DFT results

According to r2SCAN+SOC, orthorhombic CsTiCl5 (space group Imm2) has a r2SCAN gap with the coupling of 2.81 eV. According to r2SCAN+SOC, monoclinic CsBSe3 (space group Cc) has a r2SCAN gap with the coupling of 1.95 eV. At the r2SCAN+SOC level, Ca4Ti3SnSi4O20 (space group P-1) shows a r2SCAN gap with the coupling of 3.64 eV. According to r2SCAN+SOC, LiSr2AgO4 (space group P4/mmm) has a r2SCAN gap with the coupling of 1.08 eV.